TaTiC₂ [P4/mmm] by DFT (PBE) => energy of mixing from TaC and TiC in the Fm-3m structure -66.77 meV/atom